First-principles data

formula & symmetry & system & method & remark & direct MPE hole capture cross section at 300 K (initial charge 0) [cm²] \\
\hline
α-quartz SiO2 & P3221 & Mg on Si's site, net spin 1 μB at charge +1 and 0 μB at charge 0 & DD-r2SCAN + one-dimensional multiphonon theory with HSE06 coupling & it has rearranged away from the named sites; the same atoms are lower as another defect; from an extrapolated curve; such values missed their lab check badly, and real capture can be far faster & 3.9e-18 \\